Formula & Space group & Case & Functional & Remark & Result \\
\hline
TbNaO2 & C2/m & P2/m order with 50% unlike pairs & DFT (PBEsol) & - & V/N 13.9 Å³/atom \\
PtMo2Se2Te4 & P-6m2 & - & r2SCAN meta-GGA & doubtful: it includes the strain energy of another functional's geometry & E_f -0.18 eV atom⁻¹ \\